Simulation summary

## tetragonal BiY₂O₂ (space group I4/mmm), zinc-on-bismuth substitution, 1 out of 5
HSE06 results
electronic density of states near the Fermi level (within about 0.4 eV): 0.156 states/eV per atom

## cubic SnCoRuMn (space group F4̄3m)
HSE06 results
net spin moment: 1.23 Bohr magnetons per atom

## monoclinic InAu₅(110) surface (space group P2/m), film 8.5 angstroms in thickness
r²SCAN results
remark: doubtful: the cells may differ in a second way, such as a distortion that only some of them made, so their differences needn't come from the stated change
electronic density of states near the Fermi level (within about 0.2 eV): 0.310 states/eV per atom

## MgHg2Zn2Te5 (space group I-4m2), (100) surface, 8.9 Å film
HSE06 results
ionization energy: 5.53 eV

## monoclinic SnAu₄Mg₂ (space group C2/m), silver-on-gold substitution (next to 8 Au and 6 Mg), 1 out of 24
PET-OMAD-S (machine-learned potential) results
substitution energy: 0.12 eV

## trigonal Zn₄S₂SeTe (space group P3m1), neutral zinc antisite on the tellurium site (site 1 of 2), cell size N_atoms = 48
r²SCAN results
average nearest-neighbor outward relaxation at the defect site: -0.138 Å
displacement d_max of the most displaced host atom: 0.291 Å

## Sr2CaNAs (space group Imma), Bi substituting for As, 1 in 8
rev-vdW-DF2 results
remark: doubtful: it includes the strain energy of another functional's geometry
substitution energy: 0.37 eV

## CsCuF3 (space group I4/mcm), (100) surface, 9.7 Å film
r²SCAN results
remark: doubtful
electronic density of states near the Fermi level (within about 0.2 eV): 0.232 states/eV per atom

## orthorhombic CuAg₅ (space group Amm2), platinum-on-copper substitution, 1 out of 6
r²SCAN results
substitution energy: -0.61 eV

## YGaGe (space group P3m1), (11-20) surface, 10.3 Å film
r²SCAN+D3(BJ)-ATM results
remark: doubtful: the cell's symmetry or starting geometry may have kept it from a lower structure
electronic density of states near the Fermi level (within about 0.2 eV): 0.358 states/eV per atom

## In6P5As (space group P-4m2), Sb substituting for P (site 2 of 3), 1 in 10
r²SCAN results
cell length a: 4.240 Å
lattice parameter c: 17.96 Å
average bond length at the dopant site (4 nearest neighbors): 2.758 Å
relative variation of the volume per atom: 2.689 %

## rhombohedral Al₂GaIn₄As₇ (space group R3m), neutral gallium antisite on the indium site (site 4 of 4), cell size N_atoms = 42
mBEEF results
theoretical largest spacing between adjacent energy levels near the Fermi level: 0.362 eV
theoretical electronic gap between occupied and empty levels: 0.362 eV